Y3Ni2In (space group Amm2) / PBE / atomic volume 23 A^3/atom
ZrSn3O8 (space group P2) / an optimally tuned hybrid with spin-orbit coupling / calculated VBM–CBM gap 4.9 eV